Calculated properties

With PBE0@PBE, we obtain for the (11-20) surface of Ba2TlPCl2 [P-6m2] (8.9 Å film) an electron affinity of 1.70 eV.